First-principles data

amorphous InGaZnO4 of low density (4.75 g/cm³), O atom (of a hydroxyl; neighbours Ga at 1.85 Å (which has 4 O), Zn at 1.93 Å (4 O); H at 1.014 Å; 1.01 Å from the defect) at interstitial H (charge -1; as a hydroxyl; nearest metals Ga at 2.3 Å, Zn at 2.5 Å, Ga at 2.7 Å, Ga at 2.8 Å and Zn at 3.0 Å) | LAK on r²SCAN geometries (remark: such values missed their lab check; a learned potential made the glass; it may ionize in a larger cell; metals trap two of the electrons, and in HSE06 such forms are almost never as stable as charge +1; includes a lasting rearrangement of the glass) | ¹⁷O C_Q 5.71 MHz | EFG asymmetry parameter η 0.41